Simulation summary

Calculations on Cr migration by the vacancy mechanism in Mo2C (space group Pbcn) (on Mo's site, paired with a vacancy of Mo, axes a < c < b) with optB86b-vdW on r2SCAN geometries yield a local magnetic moment on Cr in the most stable configuration of 0.24 μB.
Calculations on vacancy-mediated Cr diffusion in NiAl (nickel monoaluminide) (space group Pm3̄m) (on Ni's site, paired with a vacancy of Ni) with PBEsol on r2SCAN geometries yield a local magnetic moment on Cr in the most stable configuration of 2.22 μB.